rutile tin dioxide, substitutional nickel impurity at the tin site (Ni(Sn)), charge -1, spin 3/2, about D2h symmetry, nucleus: Sn with 6 O at 2.06 to 2.07 Å, 5.74 Å from the atom with the most spin, mean of 8 alike by r2SCAN on HSE06 geometries (remark: the ground state is unsure; the isotropic part lacks core polarization) -> isotropic ¹¹⁹Sn hyperfine coupling a 1.88 MHz, axial ¹¹⁹Sn hyperfine coupling b (A∥ = a + 2b) -0.14 MHz